Computed values

According to r2SCAN+rVV10, a substrate-free Hf₀.₅Zr₀.₅O₂ film 6 cation layers thick, cut parallel to the (001) plane of the tetragonal P42/nmc crystal (indexed on a 3.6 × 3.6 × 5.2 Å cell, Hf and Zr in alternate planes, with 1 H2O taken up on each face per 26 Å² cell) (remark: not checked against measurements; the film left that phase as it relaxed, and what it became depends on the search) has a half the slab's total excess 2D stress along the 5.06 Å lattice vector (tensile positive) of -0.40 N/m, an excess stress per surface transverse to the 5.06 Å cell edge (positive values tensile) of 0.61 N/m and a magnitude of the excess stress σxy per face (x along the 5.06 Å cell edge) of 1.78 N/m.
At the r2SCAN+rVV10 level, an unsupported (101) nanosheet comprising 8 cationic layers of orthorhombic Pca21-ZrO₂ (polar axis c, with 2 × (OH⁻ added on the positive face and H⁺ added on the negative face) per 37 Å² cell) (remark: not checked against measurements; includes the effect of the field from its faces' net charge; it may have no barrier to the lower form; only metastable) shows a half the slab's total excess 2D stress along the 5.06 Å lattice vector (tensile positive) of 1.11 N/m, an excess stress per surface transverse to the 5.06 Å cell edge (positive values tensile) of 3.88 N/m and a magnitude of the excess stress σxy per face (x along the 5.06 Å cell edge) of 1.77 N/m.